Simulation summary

Task: estimate the r2SCAN+U result for CuZnAuO4 (space group Imma, No. 74).
Answer: volume per atom 12.9 A^3/atom